Calculated properties

Q: What does DFT-HSE06 give for the La-Rh-Zn compound LaRh2Zn3 in P6/mmm, no. 191?
A: The density of states within about 0.2 eV of the Fermi energy is 0.500 states/eV per atom.

Q: What does LAK give for HfPSiZr in R3m, no. 160 (in the HfZrAsP lattice)?
A: The density of states within about 0.2 eV of the Fermi energy is 0.602 states/eV per atom and the mean Fermi velocity ⟨vF⟩ is 3.217 10⁵ m/s.

Q: What does DFT-PBEsol give for tungsten diarsenide in C2/m, no. 12 (-0.5% biaxial strain parallel to (001))?
A: The density of states within about 0.2 eV of the Fermi energy is 0.377 states/eV per atom, the strain energy is 0.817 meV/atom and the average in-plane normal stress (+ tensile, − compressive) is -1.575 GPa.

Q: What does DFT-HSE06 give for fcc gold (uniaxial [110] strain of +3%, laterally clamped)?
A: The density of states within about 0.2 eV of the Fermi energy is 0.240 states/eV per atom and the mean Fermi velocity ⟨vF⟩ is 16.15 10⁵ m/s.

Q: What does DFT-r2SCAN give for CN2SiTa4 in Pmm2, no. 25 (remark: doubtful: the average over energy may be far from the value at the Fermi level itself, and can even change the other way)?
A: The density of states within about 0.2 eV of the Fermi energy is 0.309 states/eV per atom.

Task: estimate the DFT-PBEsol result for the Sc-Pd-Mg compound ScPd2Mg2 in P-3m1, no. 164 (in the ScPd2In2 lattice).
Answer: density of states within about 0.2 eV of the Fermi energy 0.567 states/eV per atom, ħω_p (directional average) 4.995 eV, ωp (basal plane) 4.948 eV, free-carrier plasma energy in the c direction 5.085 eV, direction-averaged ρλ 11.96 10⁻¹⁶ Ω m² and basal-plane resistivity scaling figure of merit (ρ0λ) 12.80 10⁻¹⁶ Ω m²

Q: What does HISS give for NiAs-type titanium monoselenide (+1% biaxial strain parallel to (11-20))?
A: The density of states within about 0.2 eV of the Fermi energy is 0.280 states/eV per atom and the average in-plane normal stress (+ tensile, − compressive) is 1.677 GPa.

Task: estimate the WC result for the Mo-Ni compound MoNi in P4/nmm, no. 129 (in the TaNi lattice).
Answer: density of states within about 0.2 eV of the Fermi energy 1.465 states/eV per atom and mean Fermi velocity ⟨vF⟩ 2.019 10⁵ m/s

Q: What does r²SCAN+rVV10 give for the Hf-Ru-Au compound Hf3Ru2Au in P4/mmm, no. 123 (in the Hf3Ru2Cu lattice)?
A: The density of states within about 0.2 eV of the Fermi energy is 0.408 states/eV per atom.

Q: What does LAK give for L12 Co3Ta (+1.6% biaxial strain parallel to (111))?
A: The density of states within about 0.2 eV of the Fermi energy is 0.652 states/eV per atom, the mean Fermi velocity ⟨vF⟩ is 2.801 10⁵ m/s, the strain energy is 10.29 meV/atom and the average in-plane normal stress (+ tensile, − compressive) is 8.222 GPa.

Task: estimate the AM05 result for the Cu-In-Bi compound CuInBi in P6_3mc, no. 186.
Answer: density of states within about 0.2 eV of the Fermi energy 0.456 states/eV per atom

Q: What does WC give for Mo3W2Ru in P4/mmm?
A: The density of states within about 0.2 eV of the Fermi energy is 0.972 states/eV per atom.

Task: estimate the DFT-PBEsol result for the barium tin phosphide Ba4SnP in P4/mmm, no. 123.
Answer: density of states within about 0.2 eV of the Fermi energy 0.693 states/eV per atom, Hill-averaged shear modulus GH 10.03 GPa, E_Hill 26.60 GPa, elastic constant C11 40.15 GPa, elastic constant C12 22.78 GPa and elastic constant C13 12.83 GPa

Task: estimate the vdW-DF3-opt2 result for the Ti-Ag-Al compound TiAgAl in Immm, no. 71.
Answer: density of states within about 0.2 eV of the Fermi energy 0.944 states/eV per atom

Task: estimate the r²SCAN+D3(BJ)-ATM result for the copper gallium germanide Cu2Ga2Ge in P-3m1, no. 164 (in the Rh2Ga2Ge lattice).
Answer: density of states within about 0.2 eV of the Fermi energy 0.322 states/eV per atom

Q: What does DFT-r2SCAN give for the Hf-Ir-Rh compound Hf2IrRh in Fm-3m, no. 225?
A: The density of states within about 0.2 eV of the Fermi energy is 0.783 states/eV per atom, the mean Fermi velocity ⟨vF⟩ is 5.221 10⁵ m/s, the ħω_p (directional average) is 6.253 eV and the direction-averaged ρλ is 7.389 10⁻¹⁶ Ω m².

Q: What does DFT-HSE06 give for α-Ti in P63/mmc (+1.5% biaxial strain in the (10-10) plane)?
A: The density of states within about 0.2 eV of the Fermi energy is 0.572 states/eV per atom and the mean Fermi velocity ⟨vF⟩ is 4.127 10⁵ m/s.

Q: What does rVV10 give for Ge2SSeTe2 in P3m1, no. 156?
A: The density of states within about 0.2 eV of the Fermi energy is 0.702 states/eV per atom.

Q: What does DFT-r2SCAN give for the titanium oxide Ti3O in Cmmm, no. 65?
A: The density of states within about 0.2 eV of the Fermi energy is 0.493 states/eV per atom, the mean Fermi velocity ⟨vF⟩ is 3.345 10⁵ m/s, the ħω_p (directional average) is 3.679 eV and the direction-averaged ρλ is 14.23 10⁻¹⁶ Ω m².

Task: estimate the DFT-PBEsol result for CHfN3Ta3 in Pm-3m, no. 221 (in the HfZr3CN3 lattice).
Answer: density of states within about 0.2 eV of the Fermi energy 0.440 states/eV per atom

Task: estimate the HSE12 result for the Ca-La-Pd-Cu compound CaLaPdCu in F-43m, no. 216.
Answer: density of states within about 0.2 eV of the Fermi energy 0.459 states/eV per atom and mean Fermi velocity ⟨vF⟩ 6.910 10⁵ m/s

Task: estimate the DFT-HSE06 result for B3In2P5 in Imm2, no. 44 (in the Ga2B3P5 lattice).
Answer: density of states within about 0.2 eV of the Fermi energy 0.028 states/eV per atom

Task: estimate the DFT-r2SCAN result for the Ni-Al compound NiAl4 in I4/mmm, no. 139.
Answer: density of states within about 0.2 eV of the Fermi energy 0.307 states/eV per atom

Q: What does DFT-r2SCAN give for the magnesium platinum palladium germanide Mg4PtPdGe2 in P-6m2, no. 187?
A: The density of states within about 0.2 eV of the Fermi energy is 0.215 states/eV per atom.

Task: estimate the DFT-r2SCAN result for the indium nitride In2N in P6_3mc, no. 186.
Answer: density of states within about 0.2 eV of the Fermi energy 0.211 states/eV per atom

Q: What does DFT-HSE06 give for Cu2TiAs2 in P-3m1?
A: The density of states within about 0.2 eV of the Fermi energy is 0.151 states/eV per atom, the Hill-averaged shear modulus GH is 52.34 GPa, the E_Hill is 136.3 GPa, the elastic constant C11 is 186.3 GPa, the elastic constant C12 is 82.55 GPa and the elastic constant C13 is 79.23 GPa.

Task: estimate the DFT-r2SCAN result for the Sc-Y-Pt compound ScYPt2 in Amm2, no. 38.
Answer: density of states within about 0.2 eV of the Fermi energy 0.697 states/eV per atom, mean Fermi velocity ⟨vF⟩ 4.307 10⁵ m/s, ħω_p (directional average) 4.599 eV and direction-averaged ρλ 12.23 10⁻¹⁶ Ω m²

Task: estimate the DFT-r2SCAN result for the V-Rh compound VRh in Cmmm, no. 65 (uniaxial [001] strain of +1.6%, laterally clamped).
Answer: density of states within about 0.2 eV of the Fermi energy 0.574 states/eV per atom, mean Fermi velocity ⟨vF⟩ 3.029 10⁵ m/s, strain energy 4.091 meV/atom and uniaxial stress (tension positive) 6.011 GPa

Task: estimate the DFT-HSE06 result for the Ta-Pt-Al compound TaPtAl in I4mm, no. 107.
Answer: density of states within about 0.2 eV of the Fermi energy 0.258 states/eV per atom, mean Fermi velocity ⟨vF⟩ 4.581 10⁵ m/s, Hill-averaged shear modulus GH 97.07 GPa, E_Hill 252.7 GPa, elastic constant C11 325.5 GPa and elastic constant C12 160.4 GPa

Q: What does DFT-PBEsol give for the lutetium manganese oxide LuMn2O6 in P-31m, no. 162?
A: The density of states within about 0.2 eV of the Fermi energy is 0.485 states/eV per atom, the spin polarisation near the Fermi level is 100 %, the Hill-averaged shear modulus GH is 78.54 GPa, the E_Hill is 205.7 GPa, the elastic constant C11 is 321.5 GPa and the elastic constant C12 is 149.3 GPa.

Task: estimate the GW (G0W0 from PBEsol) result for CaF2-type nickel disilicide (+2.25% biaxial strain parallel to (110)).
Answer: density of states within about 0.2 eV of the Fermi energy 0.315 states/eV per atom and mean Fermi velocity ⟨vF⟩ 4.867 10⁵ m/s

Q: What does DFT-PBEsol give for Pd2PtSn in P4/mmm?
A: The density of states within about 0.2 eV of the Fermi energy is 0.261 states/eV per atom, the mean Fermi velocity ⟨vF⟩ is 3.022 10⁵ m/s, the Hill-averaged shear modulus GH is 71.45 GPa, the E_Hill is 191.1 GPa, the elastic constant C11 is 266.4 GPa and the elastic constant C12 is 172.8 GPa.